DFT results

At the BLYP level, BaSn2PAs (space group P4mm) (on the lattice of BaZn2PAs) shows a density of states within about 0.2 eV of the Fermi level of 0.805 states/eV per atom.
At the LAK level, CuZn4O5 (space group I-4m2) shows a density of states within about 0.2 eV of the Fermi level of 0.200 states/eV per atom, a spin polarisation near the Fermi level of -99.87 % and a largest spin moment on one atom of 0.624 μB.
According to PBE+D3(BJ), HfSnP2I2 (space group Pm) has a density of states within about 0.2 eV of the Fermi level of 0.324 states/eV per atom.
According to PW91, MoNbN2 (space group R-3m) has a density of states within about 0.2 eV of the Fermi level of 0.686 states/eV per atom and a mean Fermi velocity of 5.287 10⁵ m/s.
According to revTPSS, In2PBi (space group R3m) (under uniaxial strain of -2.4% in the [11-20] direction) has a density of states within about 0.2 eV of the Fermi level of 0.153 states/eV per atom and a mean Fermi velocity of 4.099 10⁵ m/s.
According to DFT-PBEsol, AuCuSbBi (space group P3m1) has a density of states within about 0.2 eV of the Fermi level of 0.389 states/eV per atom, a Drude plasma energy (mean over directions) of 7.454 eV, a Drude plasma energy (in the basal plane) of 7.654 eV, a Drude plasma energy (along c) of 7.038 eV, a resistivity times mean free path, ρλ (mean over directions) of 9.776 10⁻¹⁶ Ω m² and a resistivity times mean free path, ρλ (in the basal plane) of 9.245 10⁻¹⁶ Ω m².
According to DFT-PBEsol, RuNi3Si2 (space group P-3m1) has a density of states within about 0.2 eV of the Fermi level of 0.593 states/eV per atom.
At the DFT (LDA) level, NbCoSi (space group P-62m) (strained +1.12% in shear between [0001] and [1-100]) shows a density of states within about 0.2 eV of the Fermi level of 0.841 states/eV per atom, an energy relative to the unstrained cell of 0.787 meV/atom and a shear stress of 1.755 GPa.
In experiments on FeBiO3 (perovskite, R3c), the ordered moment is 3.7 μB (for Fe, neutron diffraction). At the PW91 level, FeBiO3 (space group Pm-3m) shows a density of states within about 0.2 eV of the Fermi level of 0.537 states/eV per atom, a spin polarisation near the Fermi level of -58.74 % and a largest spin moment on one atom of 2.568 μB.
At the DFT-PBE level, BaSrV2S6 (space group P-6m2) shows a density of states within about 0.2 eV of the Fermi level of 0.695 states/eV per atom, a spin polarisation near the Fermi level of 79.93 % and a largest spin moment on one atom of 0.860 μB.
According to WC, SrPdGa3 (space group Cmcm) (+2% uniaxial strain along [100]) has a density of states within about 0.2 eV of the Fermi level of 0.305 states/eV per atom.
According to RPBE, TiWO5 (space group Amm2) (-2.4% (001) biaxial strain) has a density of states within about 0.2 eV of the Fermi level of 0.084 states/eV per atom.